DFT results

crystal  space group  method  result
MgPd3  Fm-3m  DFT (r2SCAN)  ε_2^inter(0.5 eV) 68; ε_2^inter(0.75 eV) 54; ε_2^inter(1 eV) 39; ε_2^inter(1.25 eV) 26; ε_2^inter(1.5 eV) 25; ε_2^inter(2 eV) 24
Li2Al(CO3)(PO4)  P21/m  DFT (r2SCAN)  minimum carbon–oxygen bond distance d_min 1.25 Å; minimum phosphorus–oxygen bond distance d_min 1.52 Å; minimum aluminum–oxygen bond distance d_min 1.83 Å; minimum lithium–oxygen bond distance d_min 1.96 Å
Mo4Al3  I4/mmm  DFT (r2SCAN)  saturation magnetisation μ_0M_s 0.038 T; spin polarisation at the Fermi level 3 %
PbAcO2Cl  I4mm  r2SCAN + spin-orbit coupling  energy separation of the spin-split valence bands 63 meV; spin-orbit-induced spin splitting in the conduction band 55 meV; k-linear conduction-band spin-splitting coefficient 0.80 eV Å
CaAu2Sb2  P21/m  r2SCAN+rVV10  g(E_F) 0.17 per eV per atom
Ba4GaGe3  Pmm2  DFT (r2SCAN)  bare plasma frequency ω_pl 1.85 eV; Fermi-surface rms average of v_F 3.68 ×10⁵ m/s; product of resistivity and mean free path 61.1 ×10⁻¹⁶ Ω m²; minimum unscreened plasma frequency 0.49 eV; max. plasma freq. 2.54 eV; electrical resistivity times electron mean free path (ρ·λ) for transport along the best axis 36.5 ×10⁻¹⁶ Ω m²
La2PtCu3Al4  P-4m2  DFT (r2SCAN)  bare plasma frequency ω_pl 4.25 eV; Fermi-surface rms average of v_F 4.40 ×10⁵ m/s; product of resistivity and mean free path 12.8 ×10⁻¹⁶ Ω m²; minimum unscreened plasma frequency 3.22 eV; max. plasma freq. 4.69 eV; electrical resistivity times electron mean free path (ρ·λ) for transport along the best axis 10.7 ×10⁻¹⁶ Ω m²
BaIn2Se4  I422  r2SCAN+rVV10  elastic shear modulus 18.0 GPa; Young's modulus E 45.0 GPa; Poisson's ratio (μ) 0.25; mass per unit volume 5.23 g/cm3; bulk modulus 29.6 GPa; A_U 0.32